We ran r2SCAN meta-GGA on a neutral Mo vacancy in WMo (Cmmm) (Mo-rich) and found that its defect formation energy is 3.35 eV.
When a neutral Cu vacancy (V_Cu) in tetragonal Cu₃AsS₄ (I4̄2m, No. 121) (2a site (0, 0, 0), Cu-rich conditions) is calculated with r2SCAN meta-GGA, the defect formation energy is 0.61 eV.
When a neutral Fe vacancy (V_Fe) in orthorhombic Fe₂UB₆ (Immm, No. 71) (at the Fe-rich extreme) is calculated with r2SCAN meta-GGA, the defect formation energy is 1.83 eV.
When a neutral Nb vacancy (V_Nb) in tetragonal IrNb (P4/mmm, No. 123) (at the Nb-rich extreme) is calculated with r2SCAN meta-GGA, the defect formation energy is 2.54 eV.
We ran r2SCAN meta-GGA on a neutral C vacancy (V_C) in tetragonal Ni₄Y₃B₄C₃ (I4/mmm, No. 139) (Wyckoff position 4e at (0, 0, 0.2), C-rich limit) and found that its defect formation energy is 0.84 eV.
We ran r²SCAN+rVV10 on a neutral N vacancy in ZrNCl (R-3m) (N-rich) and found that its defect formation energy is 3.52 eV.
When a neutral Se vacancy in Sc2Se2S (C2/m) (Se-rich) is calculated with r2SCAN meta-GGA, the defect formation energy is 3.56 eV.
When a neutral Cd vacancy (V_Cd) in orthorhombic CdCa₂P₂ (Cmc2₁, No. 36) (at the Cd-rich extreme) is calculated with r2SCAN meta-GGA, the defect formation energy is 2.38 eV.
When a neutral N vacancy (V_N) in rhombohedral β-CuSCN (at the N-rich extreme) is calculated with r2SCAN meta-GGA, the defect formation energy is 3.01 eV.
When a neutral Mg vacancy in Sc2Mg3Cu2 (Cmmm) (site 2a at 0 0 0, Mg-rich) is calculated with r2SCAN meta-GGA, the defect formation energy is 0.91 eV.
We ran r²SCAN+rVV10 on a neutral N vacancy (V_N) in monoclinic C₁₀H₁₄Cl₄CoN₄ (C2/c, No. 15) (8f site at (0.17, 0.38, 0.96), N-rich conditions) and found that its defect formation energy is 4.06 eV.
We ran r²SCAN+rVV10 on a neutral Cl vacancy in Hg3Te2Cl2 (I213) (Cl-rich) and found that its defect formation energy is 2.53 eV.